Calculated properties

interfacial P at coincident Cu(001)/TiN(001), site of lowest segregation energy, one solute atom per 0.83 nm², near-coincidence match of 13:9 surface cells, in-plane rotation 33.7°, misfit accommodated by straining TiN 1.5% and 1.5%
functional: r2SCAN
remark: an idealized interface, with no sites tried inside the TiN
distance from the P solute to the nearest Cu atom: 2.27 Å
distance from the P solute to the nearest Ti atom: 2.62 Å
Bader partial charge of the P impurity atom: -0.78 e
volume of the Voronoi polyhedron around the P solute: 11.4 Å³